- AgCdInS3 (No. 8), valence-band holes: HSE06 + SOC Seebeck coefficient at room temperature and a carrier concentration of 1e+18 cm⁻³ 582 μV K⁻¹, Seebeck coefficient at room temperature and a carrier concentration of 1e+19 cm⁻³ 384 μV K⁻¹, Seebeck coefficient at room temperature and a carrier concentration of 1e+20 cm⁻³ 186 μV K⁻¹, Seebeck coefficient at room temperature and a carrier concentration of 1e+21 cm⁻³ 34 μV K⁻¹
- Li4P4O8N4H4·4H2O (P-1), electrons: HSE06 + SOC Seebeck coefficient at room temperature and a carrier concentration of 1e+18 cm⁻³ -426 μV K⁻¹, Seebeck coefficient at room temperature and a carrier concentration of 1e+19 cm⁻³ -234 μV K⁻¹, Seebeck coefficient at room temperature and a carrier concentration of 1e+20 cm⁻³ -79 μV K⁻¹
- C15 Laves phase BaPd2 (Fd-3m), electrons: r²SCAN + SOC (remark: The undoped crystal's own electrons and holes change the coefficient by 10 μV/K or more up to 10²¹ per cm³ at 300 K, up to 10²¹ at 600 K and up to 10²¹ at 900 K, and the second set's often at heavier doping and lower temperature too. Those values hang on the overlap, and on giving electrons and holes the same relaxation time. HSE06 gives these bands no gap) Seebeck coefficient at room temperature and a carrier concentration of 1e+18 cm⁻³ -28 μV K⁻¹, Seebeck coefficient at room temperature and a carrier concentration of 1e+19 cm⁻³ -28 μV K⁻¹, Seebeck coefficient at room temperature and a carrier concentration of 1e+20 cm⁻³ -30 μV K⁻¹, Seebeck coefficient at room temperature and a carrier concentration of 1e+21 cm⁻³ -31 μV K⁻¹
- CuPt-ordered InGaAs2 (No. 160), valence-band holes: HSE06 + SOC Seebeck coefficient at room temperature and a carrier concentration of 1e+18 cm⁻³ 347 μV K⁻¹, Seebeck coefficient at room temperature and a carrier concentration of 1e+19 cm⁻³ 187 μV K⁻¹, Seebeck coefficient at room temperature and a carrier concentration of 1e+20 cm⁻³ 93 μV K⁻¹, Seebeck coefficient at room temperature and a carrier concentration of 1e+21 cm⁻³ 36 μV K⁻¹